[r²SCAN] K2MgZn3F12 (R-3m): enthalpy of formation = -2.62 eV/atom